* Zn4P6N12Te (space group I-43m): r2SCAN powder d_eff 2.65 pm/V, largest nonlinear optical coefficient d with fundamental and second harmonic polarised in the same direction 3.62 pm/V, refractive index 2.106, nonlinear optical Miller delta δM 0.065 pm/V
* Tl4SiS4 (space group Cc, #9): r2SCAN powder d_eff 11.5 pm/V, largest nonlinear optical coefficient d with fundamental and second harmonic polarised in the same direction 19.8 pm/V, nonlinear optical Miller delta δM 0.048 pm/V
* Al2CS (space group I-42d, #122): r2SCAN powder d_eff 7.49 pm/V, largest nonlinear optical coefficient d with fundamental and second harmonic polarised in the same direction 10.2 pm/V, nonlinear optical Miller delta δM 0.059 pm/V
* Mg2HgSe3 (space group Cc, #9): r2SCAN powder d_eff 19.8 pm/V, largest nonlinear optical coefficient d with fundamental and second harmonic polarised in the same direction 30.1 pm/V, nonlinear optical Miller delta δM 0.203 pm/V
* Mg2Zn3SeS4 (space group I-4m2, #119): r2SCAN powder d_eff 4.92 pm/V, largest nonlinear optical coefficient d with fundamental and second harmonic polarised in the same direction 6.72 pm/V, nonlinear optical Miller delta δM 0.089 pm/V
* wurtz-stannite AgCd2GaS4: r2SCAN powder d_eff 7.05 pm/V, largest nonlinear optical coefficient d with fundamental and second harmonic polarised in the same direction 13.3 pm/V, nonlinear optical Miller delta δM 0.067 pm/V
* Ca2AgSbS4 (space group Fmm2, #42): r2SCAN powder d_eff 17.5 pm/V, largest nonlinear optical coefficient d with fundamental and second harmonic polarised in the same direction 23.9 pm/V, nonlinear optical Miller delta δM 0.050 pm/V
* MgZnS2 (space group I-42d, #122): r2SCAN powder d_eff 3.85 pm/V, largest nonlinear optical coefficient d with fundamental and second harmonic polarised in the same direction 5.26 pm/V, nonlinear optical Miller delta δM 0.089 pm/V
* gallosilicate sodalite Na4Ga3Si3O12Cl: r2SCAN powder d_eff 0.65 pm/V, largest nonlinear optical coefficient d with fundamental and second harmonic polarised in the same direction 0.88 pm/V, refractive index 1.53, nonlinear optical Miller delta δM 0.268 pm/V
* BaHf(BO3)2 (space group R-3c, #167): r2SCAN powder d_eff 0.00 pm/V, largest nonlinear optical coefficient d with fundamental and second harmonic polarised in the same direction 0.00 pm/V
* Ca3Al3SbSi2O14 (space group P321, #150): r2SCAN powder d_eff 0.65 pm/V, largest nonlinear optical coefficient d with fundamental and second harmonic polarised in the same direction 0.93 pm/V, nonlinear optical Miller delta δM 0.086 pm/V
* Sr3Te4O11 (space group P-1, #2): r2SCAN powder d_eff 0.00 pm/V, largest nonlinear optical coefficient d with fundamental and second harmonic polarised in the same direction 0.00 pm/V